Calculated properties

Task: estimate the HSE06 ΔSCF result for a Hf atom (bonded to 6 O at 1.96 to 2.81 Å and 1 H at 1.99 Å; bonded to the added H; 1.2 Å into the orthorhombic Hf0.5Zr0.5O2 from the interface) at an O vacancy with added 2 H (charge +2; 0.7 Å into the amorphous SiO2 from the interface) in a stack of o-Hf₀.₅Zr₀.₅O₂(100) on a-SiO₂ (remark: atoms' shifts narrowly missed their lab check; one small model of the interface; the alloy is an ordered stand-in; includes a wider rearrangement of the stack; the frozen core made Hf's shifts 21% too large in test molecules).
Answer: Hf 4f XPS shift relative to the mean line of pristine orthorhombic Hf₀.₅Zr₀.₅O₂ 0.17 eV